Relaxed structures from a DFT study of interstitial N in BiSbTe3 (P2/m)

They can include metastable forms and reference structures, such as a clean host or a free molecule. Learned potentials proposed many of the starting structures, and made any amorphous part.

A periodic cell (Bi20NSb20Te60, charge -1), relaxed in r2SCAN+rVV10:
101
Lattice="10.0357 4.3389 -10.3972 -2.5098 13.0166 10.3928 12.5419 4.3389 10.384" pbc="T T T"
Te 7.54 4.247 -6.624
Te 11.281 6.549 -6.647
Te 6.319 6.515 -3.773
Te 13.872 6.542 -3.773
Te 9.968 4.371 -3.726
Te 9.989 8.702 -3.712
Bi 4.979 4.335 -2.073
Sb 8.782 6.542 -2.036
Sb 16.276 6.523 -2.001
Bi 12.58 8.714 -2.046
Sb 8.779 10.901 -2.02
Te 3.777 6.543 -0.065
Te 3.771 2.141 -0.045
Te 7.522 4.349 -0.043
Te 11.281 6.539 -0.037
Te 7.523 8.691 -0.037
Te 15.056 8.716 -0.013
Te 11.287 10.873 -0.029
Te 7.527 13.033 -0.038
Sb 6.283 6.54 1.918
Bi 2.578 4.337 2.013
Bi 10.005 4.36 1.981
Sb 13.813 6.525 1.966
Bi 2.469 8.649 1.977
Bi 10.023 8.701 1.99
Bi 17.604 8.704 2.048
Sb 6.277 10.857 1.961
Sb 13.806 10.858 1.956
Bi 10.006 13.042 1.995
Bi 17.496 13.039 1.987
Sb 13.789 15.214 1.957
Bi 9.994 17.385 1.989
Sb 21.311 11.183 2.083
Sb 6.236 15.238 2.068
Te 5.102 4.336 3.634
Te 5.07 8.676 3.627
Te 12.601 13.042 3.646
Te 12.591 17.375 3.638
Te 8.703 6.522 3.7
Te 16.221 6.517 3.722
Te 12.603 8.688 3.653
Te 8.699 10.852 3.723
Te 16.22 10.874 3.732
Te 5.071 12.995 3.658
Te 8.707 15.201 3.746
Te 16.231 15.23 3.709
Te 1.255 6.462 3.751
Te 19.966 13.025 3.916
Te 11.351 10.926 6.541
Te 3.868 6.531 6.629
Te 11.346 6.477 6.559
Te 14.978 8.72 6.645
Te 3.867 10.841 6.616
Te 15.032 13.197 6.593
Te 3.814 15.176 6.628
Te 11.35 15.228 6.613
Te 18.872 15.27 6.618
Te 7.448 4.39 6.695
Te -0.063 8.674 6.671
Te 7.476 8.698 6.685
Te 7.456 13.035 6.67
Te 14.974 17.43 6.689
Sb 13.811 6.3 8.224
Sb 13.809 11.07 8.227
Bi 2.515 8.689 8.307
Bi 10.153 8.695 8.285
Bi 10.029 13.046 8.329
Bi 17.586 13.062 8.315
Bi 10.038 17.388 8.33
Bi 10.015 4.35 8.355
Sb 6.302 6.531 8.412
Sb 6.316 10.843 8.39
Sb -1.296 10.87 8.416
Bi 2.564 12.996 8.351
Sb 6.252 15.204 8.369
Sb 13.754 15.218 8.414
Bi 17.539 17.405 8.352
Te 12.867 8.689 9.969
Te 12.543 4.374 10.318
Te 8.817 10.844 10.345
Te 12.537 13.015 10.322
Te 8.804 6.566 10.372
Te 5.012 8.706 10.385
Te 1.238 10.85 10.378
Te 5.033 13.025 10.357
Te 8.781 15.204 10.355
Te 16.292 15.201 10.362
Te 12.532 17.386 10.356
Te 16.288 19.562 10.392
N 11.729 8.703 11.656
Sb 3.784 15.172 12.313
Bi 7.58 13.037 12.423
Sb 11.25 15.139 12.443
Bi 15.009 17.356 12.389
Sb 11.276 10.557 12.494
Te 10.097 17.376 14.042
Te 13.739 15.148 14.113
Te 6.196 15.2 14.091
Te 10.038 13.137 14.165
Te 8.815 15.234 17.035
Te 12.533 17.227 16.981

A periodic cell (Bi20NSb20Te60, charge -1), relaxed in r2SCAN+rVV10:
101
Lattice="10.0357 4.3389 -10.3972 -2.5098 13.0166 10.3928 12.5419 4.3389 10.384" pbc="T T T"
Te 7.597 4.35 -6.728
Te 11.246 6.536 -6.679
Te 10.04 4.528 -3.791
Te 6.347 6.55 -3.768
Te 13.877 6.563 -3.744
Te 9.976 8.751 -3.69
Bi 5.034 4.354 -2.06
Sb 8.757 6.544 -1.981
Sb 16.298 6.537 -1.988
Bi 12.551 8.72 -2.038
Sb 8.777 10.87 -1.976
Te 7.537 4.334 -0.069
Te 0.014 0.018 0.011
Te 3.823 2.143 -0.049
Te 3.773 6.522 -0.025
Te 11.284 6.521 -0.01
Te 7.529 8.706 -0.023
Te 15.062 8.689 -0.022
Te 18.812 10.847 0.001
Te 11.302 10.887 0.006
Te 7.542 13.045 0.007
Bi 2.572 4.341 2.021
Bi 10.016 4.349 1.972
Sb 6.25 6.461 2.035
Sb 13.813 6.521 1.97
Bi 2.474 8.681 1.999
Bi 10.013 8.702 2.003
Bi 17.544 8.684 2.015
Sb 6.295 10.863 1.968
Sb 13.789 10.907 2.049
Sb 21.345 10.862 1.964
Bi 17.556 13.012 1.988
Bi 10.097 13.06 2.04
Sb 6.288 15.188 1.976
Bi 10.006 17.369 1.983
Sb 13.945 15.514 2.108
Te 5.076 4.391 3.728
Te 1.17 6.492 3.698
Te 8.728 6.497 3.719
Te 16.226 6.499 3.736
Te 5.082 8.679 3.656
Te 12.609 8.68 3.659
Te 8.719 10.877 3.722
Te 16.246 10.853 3.749
Te 5.079 13.016 3.666
Te 12.602 12.986 3.725
Te 20.134 13.019 3.65
Te 8.717 15.213 3.742
Te 16.306 15.139 3.86
Te 12.523 17.365 3.869
Te 3.83 15.267 6.542
Te 3.825 6.533 6.637
Te 11.363 6.519 6.634
Te 7.529 8.528 6.589
Te 3.836 10.813 6.561
Te 11.344 10.845 6.638
Te 7.469 13.057 6.64
Te 11.339 15.192 6.636
Te 18.91 15.219 6.643
Te 7.464 4.329 6.697
Te -0.063 8.72 6.707
Te 14.982 8.697 6.679
Te 14.979 13.029 6.694
Te 15.004 17.367 6.708
Sb 6.334 10.644 8.242
Bi 2.526 13.038 8.247
Sb 6.32 15.399 8.246
Bi 10.049 4.342 8.315
Bi 2.525 8.698 8.344
Bi 9.991 13.013 8.332
Bi 17.575 13.04 8.341
Sb 6.249 6.525 8.407
Sb 13.829 6.497 8.382
Bi 10.074 8.678 8.375
Sb 13.776 10.848 8.385
Sb -1.205 10.88 8.407
Sb 13.786 15.204 8.379
Bi 10.045 17.374 8.357
Bi 17.597 17.375 8.374
Te 5.188 13.024 9.807
Te 5.041 8.723 10.335
Te 8.741 15.193 10.341
Te 12.555 8.677 10.368
Te 8.738 10.849 10.366
Te 1.325 10.919 10.369
Te 12.525 13.021 10.365
Te 16.299 15.2 10.375
Te 12.537 17.364 10.37
Te 16.311 19.538 10.39
N 4.828 13.034 11.834
Sb 11.278 10.841 12.321
Sb 11.256 15.184 12.33
Bi 15.031 17.357 12.398
Bi 7.36 13.023 12.522
Sb 3.901 14.897 12.501
Te 10.044 13.011 14.02
Te 10.076 17.357 14.024
Te 13.682 15.178 14.098
Te 6.257 15.232 14.259
Te 8.87 15.192 17.044
Te 12.395 17.37 17.021

A periodic cell (Bi10NSb10Te30, charge -1), relaxed in HSE06 with forces of up to 0.18 eV/Å left:
51
Lattice="-7.5259 8.6777 0.0044 5.0161 4.3389 10.3884 2.5098 8.6777 -10.3928" pbc="T T T"
Sb 1.31 10.931 -8.416
Bi -2.519 12.984 -8.428
Te 0.115 8.71 -6.716
Te 0.076 12.955 -6.702
Te -3.789 15.176 -6.711
Te 2.821 8.442 -4.192
Te -1.242 6.616 -3.694
Te -1.3 10.896 -3.672
Te -5.147 12.937 -3.699
Te -1.109 15.127 -3.733
Te 2.391 12.886 -3.593
N 1.612 8.989 -2.632
Bi -2.421 17.302 -2.239
Bi -2.655 13.028 -2.052
Sb 1.222 7.074 -1.977
Bi -2.574 8.705 -2.002
Sb -6.278 10.906 -2.035
Bi 5.025 12.968 -2.02
Sb 1.261 15.15 -1.898
Sb 1.086 10.811 -1.847
Te -0.001 4.417 0.046
Te -3.762 6.528 0.038
Te 3.778 6.64 -0.002
Te -3.773 10.922 0.028
Te 3.737 10.857 -0.002
Te 7.503 13.001 0.029
Te 3.807 15.183 0.013
Te 0.027 17.326 -0.019
Te -0.073 13.165 0.138
Te -0.133 8.68 0.173
Bi 2.505 4.447 1.986
Bi -5.04 8.734 2.015
Sb 6.23 10.93 2.026
Bi 2.469 13.048 2.004
Sb -1.251 15.271 2.009
Sb -1.26 6.512 2.059
Bi 2.519 8.744 2.081
Sb -1.281 10.961 2.102
Te 1.263 2.271 3.699
Te -2.448 8.717 3.696
Te -2.436 13.089 3.719
Te 1.196 15.222 3.724
Te 1.198 6.542 3.758
Te 5.061 8.768 3.753
Te 1.179 10.902 3.767
Te -3.639 10.9 6.63
Te 3.793 6.549 6.678
Te -0.076 8.693 6.791
Te -0.128 13.037 6.755
Bi 2.551 8.735 8.388
Sb -1.249 10.855 8.445

A periodic cell (Bi10NSb10Te30, charge -3), relaxed in HSE06 with forces of up to 0.17 eV/Å left:
51
Lattice="-7.5259 8.6777 0.0044 5.0161 4.3389 10.3884 2.5098 8.6777 -10.3928" pbc="T T T"
Bi -2.373 12.945 -8.438
Sb 1.503 10.483 -7.955
N 2.518 8.747 -7.54
Te 0.034 13.134 -6.632
Te -0.326 8.678 -6.495
Te -3.571 14.892 -6.549
Te -1.237 6.45 -3.7
Te 2.406 8.714 -3.657
Te -1.239 10.858 -3.737
Te 2.35 13.003 -3.683
Te -5.125 13.095 -3.731
Te -1.172 15.193 -3.684
Bi 5.033 12.984 -2.177
Sb -6.321 10.803 -2.065
Bi -2.469 17.344 -2.078
Sb 1.204 6.414 -1.961
Bi -2.494 8.682 -2.024
Bi -2.547 12.962 -2.041
Sb 1.307 10.842 -1.941
Sb 1.262 15.203 -1.9
Te 0.035 4.277 -0.066
Te 3.778 6.597 -0.081
Te 3.747 10.885 -0.059
Te -0.069 13.032 -0.054
Te 3.83 15.064 -0.05
Te 0.037 17.413 -0.068
Te -3.789 6.499 -0.026
Te -0.013 8.657 -0.03
Te -3.823 10.822 -0.043
Bi 2.539 4.46 1.932
Sb -1.301 10.79 1.93
Bi 2.374 12.984 1.934
Sb -1.292 6.493 2.034
Bi 2.563 8.732 1.994
Sb -1.255 15.318 1.981
Bi -5.39 8.726 2.255
Sb 6.553 11.337 2.373
Te -2.356 8.669 3.63
Te -2.394 13.029 3.562
Te 1.219 6.524 3.664
Te 5.051 8.595 3.695
Te 1.153 10.835 3.683
Te 1.179 15.185 3.663
Te 1.448 2.521 3.898
Te 3.783 6.505 6.594
Te -3.644 10.805 6.556
Te -0.03 8.538 6.675
Te -0.059 13.017 6.656
Sb -1.261 10.83 8.33
Bi 2.442 8.644 8.406
Te -2.455 12.956 10.014

A periodic cell (Bi10NSb10Te30, charge -1), relaxed in DD-RSH-CAM with forces of up to 0.11 eV/Å left:
51
Lattice="-7.5259 8.6777 0.0044 5.0161 4.3389 10.3884 2.5098 8.6777 -10.3928" pbc="T T T"
Te 2.488 8.668 -10.363
Sb 1.313 10.924 -8.409
Bi -2.514 12.981 -8.42
Te 0.116 8.709 -6.691
Te 0.077 12.954 -6.68
Te -3.786 15.171 -6.683
Te 2.795 8.449 -4.215
Te -1.113 15.13 -3.758
Te -1.236 6.613 -3.722
Te -1.299 10.896 -3.7
Te -5.157 12.955 -3.719
Te 2.389 12.888 -3.62
N 1.608 8.985 -2.631
Bi -2.431 17.309 -2.248
Bi -2.648 13.035 -2.062
Sb 1.233 7.064 -1.994
Bi -2.569 8.705 -2.009
Sb -6.283 10.911 -2.036
Bi 5.024 12.97 -2.037
Sb 1.087 10.81 -1.851
Sb 1.261 15.147 -1.904
Te 0.001 4.416 0.046
Te -3.764 6.528 0.038
Te 3.782 6.639 -0.003
Te -3.774 10.921 0.026
Te 3.732 10.858 -0.005
Te 3.807 15.181 0.013
Te 0.02 17.326 -0.023
Te -0.072 13.155 0.132
Te -0.131 8.686 0.18
Bi 2.511 4.448 2.001
Bi -5.035 8.734 2.026
Sb 6.231 10.922 2.029
Bi 2.472 13.048 2.019
Sb -1.253 15.27 2.019
Sb -1.259 6.51 2.063
Bi 2.513 8.743 2.092
Sb -1.276 10.956 2.098
Te 1.269 2.269 3.731
Te -2.444 8.712 3.718
Te -2.433 13.089 3.744
Te 1.2 6.541 3.789
Te 5.069 8.763 3.777
Te 1.183 10.9 3.796
Te 1.198 15.223 3.754
Te 3.786 6.552 6.648
Te -3.644 10.904 6.598
Te -0.128 13.042 6.735
Te -0.078 8.693 6.77
Bi 2.55 8.736 8.379
Sb -1.252 10.857 8.44

A periodic cell (Bi10NSb10Te30, charge -3), relaxed in DD-RSH-CAM with forces of up to 0.14 eV/Å left:
51
Lattice="-7.5259 8.6777 0.0044 5.0161 4.3389 10.3884 2.5098 8.6777 -10.3928" pbc="T T T"
Bi -2.374 12.945 -8.431
Sb 1.505 10.481 -7.959
N 2.519 8.746 -7.542
Te 0.043 13.117 -6.609
Te -0.319 8.672 -6.47
Te -3.57 14.893 -6.519
Te -1.235 10.861 -3.762
Te -5.128 13.095 -3.753
Te -1.242 6.449 -3.727
Te 2.4 8.713 -3.678
Te 2.341 13.007 -3.704
Te -1.17 15.194 -3.708
Bi 5.036 12.984 -2.19
Sb -6.326 10.811 -2.069
Bi -2.55 12.966 -2.051
Bi -2.471 17.35 -2.088
Sb 1.204 6.423 -1.967
Bi -2.498 8.681 -2.035
Sb 1.3 10.844 -1.944
Sb 1.259 15.203 -1.901
Te 0.029 4.277 -0.063
Te 3.779 6.595 -0.078
Te 3.754 10.886 -0.056
Te 0.039 17.415 -0.066
Te -3.788 6.502 -0.026
Te -0.01 8.653 -0.026
Te -3.828 10.82 -0.044
Te -0.07 13.033 -0.047
Te 3.83 15.065 -0.043
Bi 2.541 4.456 1.941
Sb -1.304 10.789 1.934
Bi 2.381 12.981 1.948
Sb -1.29 6.483 2.037
Bi 2.564 8.736 2.009
Sb -1.249 15.32 1.983
Bi -5.387 8.725 2.261
Sb 6.558 11.335 2.37
Te -2.365 8.665 3.647
Te -2.391 13.03 3.58
Te 1.226 6.522 3.69
Te 5.062 8.611 3.716
Te 1.151 10.832 3.712
Te 1.186 15.185 3.687
Te 1.446 2.517 3.924
Te -3.644 10.803 6.529
Te 3.777 6.51 6.559
Te -0.062 13.022 6.637
Te -0.039 8.54 6.652
Sb -1.259 10.827 8.325
Bi 2.444 8.64 8.395
Te -2.463 12.957 10.011
